DFT results

crystal  system  theory  remark  result
amorphous In-Ga-Zn-O (In:Ga:Zn = 2:2:1)  O atom (bonded to 1 In, 1 Ga and 1 Zn at 1.84 to 2.17 Å), defect-free quenched configuration #3  r²SCAN  such values missed their lab check; a learned potential made the glass; the sign means little, as η is near 1  quadrupole coupling C_Q of ¹⁷O 3.64 MHz; field-gradient asymmetry η 0.92
amorphous In-Ga-Zn-O (In:Ga:Zn = 2:1:1)  O atom (bonded to 3 In and 1 Zn at 1.93 to 2.51 Å), defect-free quenched configuration #1  HSE06 on r2SCAN geometries  such values missed their lab check; a learned potential made the glass  quadrupole coupling C_Q of ¹⁷O -3.58 MHz
a-InGaZnO4 model prepared by cooling at 3 K/ps  O atom (bonded to 3 In and 1 Ga at 1.95 to 2.34 Å), defect-free quenched configuration #7  r2SCAN with semicore states  such values missed their lab check; a learned potential made the glass  quadrupole coupling C_Q of ¹⁷O -2.72 MHz
amorphous In-Ga-Zn oxide (In:Ga:Zn = 1:1:4)  O atom (bonded to 1 In, 1 Ga and 1 Zn at 1.83 to 2.06 Å), defect-free, quenched sample 3  HSE06 on r2SCAN geometries  such values missed their lab check; a learned potential made the glass  quadrupole coupling C_Q of ¹⁷O -4.59 MHz
amorphous In-Ga-Zn-O (In:Ga:Zn = 3:2:1)  O atom (bonded to 1 In and 2 Ga at 1.85 to 2.16 Å), defect-free quenched configuration #2  r2SCAN with semicore states  such values missed their lab check; a learned potential made the glass  quadrupole coupling C_Q of ¹⁷O -4.68 MHz
amorphous In-Ga-Zn-O (In:Ga:Zn = 3:1:1)  O atom (of a hydroxyl; neighbours Zn at 2.12 Å (which has 4 O), In at 2.20 Å (5 O), In at 2.27 Å (4 O); H at 0.985 Å; 0.99 Å from the defect) at interstitial H (charge -1; as a hydroxyl; nearest metals In at 2.5 Å, Zn at 2.7 Å, In at 2.7 Å, In at 2.8 Å and Zn at 3.1 Å)  r²SCAN  such values missed their lab check; a learned potential made the glass; it may ionize in a larger cell; metals trap two of the electrons, and in HSE06 such forms are almost never as stable as charge +1  quadrupole coupling C_Q of ¹⁷O -5.41 MHz; field-gradient asymmetry η 0.26
amorphous In-Ga-Zn-O (In:Ga:Zn = 4:2:3)  O atom (bonded to 1 In and 2 Ga; 2.86 Å from the defect) at interstitial H (charge -1; as H on metal; nearest metals In at 1.9 Å, In at 1.9 Å, Ga at 2.8 Å, Ga at 2.9 Å and In at 3.2 Å)  r²SCAN  such values missed their lab check; a learned potential made the glass; usually not the lowest form at this charge  quadrupole coupling C_Q of ¹⁷O 5.38 MHz; field-gradient asymmetry η 0.18
amorphous In-Ga-Zn-O (In:Ga:Zn = 5:1:3)  O atom (bonded to 2 In and 1 Zn; 2.59 Å from the defect) at interstitial H (charge +1; as a hydroxyl; nearest metals Zn at 2.3 Å, Zn at 2.6 Å, In at 2.6 Å, In at 2.6 Å and Ga at 2.8 Å)  r²SCAN  such values missed their lab check; a learned potential made the glass  quadrupole coupling C_Q of ¹⁷O 4.07 MHz; field-gradient asymmetry η 0.60